Computed values

Compound  Symmetry  Functional  Remark  Result  measured
CrW2N3  Cmcm, No. 63  r2SCAN  -  E_f -0.5 eV per atom  -
LiBeP  P4/nmm, No. 129  r2SCAN+rVV10  -  magnetization M 0.0 μ_B/atom  -
Zn2Al2Se5  P2_1, No. 4  HSEsol  -  atomic volume 23 Å^3/atom  -
Ta3Ru5B2  P4/mbm  r2SCAN  -  ρ_calc 13.44 g/cm^3; energy relative to competing phases -57 meV/atom; E_coh 7.36 eV per atom; D(E_F) 0.12 per eV per atom  -
Na2LuBiTe4  R-3m, No. 166  r2SCAN+rVV10  -  bulk modulus B 34 GPa  -
TaMoBC(010) slab  Cmcm, No. 63  r2SCAN  -  adsorption energy of intact CH4 (r²SCAN) -0.14 eV  -
CoTe  R3m  r2SCAN  -  E_f 0.0 eV per atom  CoTe (P63/mmc): formation enthalpy = -38 kJ/mol (298 K)
Ag2In2SiS6  Cc, No. 9  the study of doping limits (r2SCAN+rVV10, against HSE06's band edges)  -  n-type dopability limit below the conduction-band minimum (CBM) 0.26 eV  -
Y8RhSe7  Cmmm, No. 65  r2SCAN  -  ρ_calc 5.89 g/cm^3; energy relative to competing phases 9 meV/atom; E_coh 5.39 eV per atom; D(E_F) 0.37 per eV per atom  -
ThSc3Zr6Pt7Au3Pb7Sn3  R3m, No. 160  r2SCAN+rVV10  -  E_coh 5.59 eV per atom  -
Co5Al4P2  P-3m1, No. 164  r2SCAN  -  E_f -0.4 eV per atom  -
Ag11MnGeAs3Se16  Cm  r2SCAN+rVV10  the magnetic order is undecided  magnetization M 0.2 μ_B/atom  -
CdZn3Sn4N8  C2  r2SCAN+rVV10  -  E_f -0.1 eV per atom  -
RbBaTaO4  P4/nmm  r2SCAN  -  magnetization M 0.0 μ_B/atom  -
GaSbO4  I4_1md, No. 109  r2SCAN  -  magnetization M 0.0 μ_B/atom  -
BeB2O4  P1, No. 1  r2SCAN  -  atomic volume 7 Å^3/atom  -